| crystal | method | optical dielectric constant calculated with r2SCAN |
|---|---|---|
| zinc metagermanate ilmenite | r²SCAN | 4.01 |